interstitial In near the interface of amorphous HfO2 on amorphous In3GaZn2O8, 0.5 Å into the amorphous HfO2 from interface 1, bonded to 5 O at charge +3, bonded to 5 O + 1 Zn at charge +1 by HSE06 hybrid DFT (remark: one site in one model; one charge is only metastable; includes a wider rearrangement of the stack; the defect moves or rebonds away from this site; not converged with the cell's size; this method missed its lab check) => Et − Ev (+3/+1), a-In3GaZn2O8 2.35 eV, trap level (+3/+1) below EC of a-In3GaZn2O8 -0.09 eV, Et − Ev (+3/+1), a-HfO2 2.77 eV, trap level (+3/+1) below EC of a-HfO2 2.78 eV
O-site C with added H close to the a-Al2O3/a-In3GaZn2O8 interface, 0.3 Å into the a-Al2O3 from interface 1 by HSE06 hybrid DFT (remark: one site in one model; one charge is only metastable; the passivant doesn't stay bonded at the defect; includes a wider rearrangement of the stack; an unsure charge correction; this method missed its lab check) => Et − Ev (+5/+4), a-In3GaZn2O8 4.15 eV